Computed values

Task: estimate the DFT-HSE06 result for ordered Sc0.5In0.5N (P4/nmm, no. 129) (+1.5% biaxial strain parallel to (001), zero out-of-plane strain).
Answer: computed lowest direct bandgap 1.742 eV

Task: estimate the DFT-PBEsol result for CuHfP2 (P4/nmm, no. 129) (remark: doubtful: the average over energy may be far from the value at the Fermi level itself, and can even change the other way).
Answer: D(E) averaged from about 0.2 eV below to about 0.2 eV above EF 0.305 states/eV per atom